rev-vdW-DF2//r2SCAN+rVV10 gives Ti(NEt2)4 adsorbed on hydroxylated α-Al2O3(0001), with 15.3 bridging OH per nm² (adsorbed as the whole molecule, 0.73 per square nanometre) (remark: not checked against measurements) an adsorption energy (negative if bound) of -1.00 eV.
optB88-vdW//rev-vdW-DF2 gives SiH3N(CH3)2 adsorbed on Ni/Si-terminated NiSi(111) (remark: the same calculation in rev-vdW-DF2 missed its lab check; some starts fell apart, so it may be short-lived) an adsorption energy (negative if bound) of -1.24 eV and a formation energy (against CH4(g), NH3(g), SiH4(g) and H2(g)) of 0.34 eV.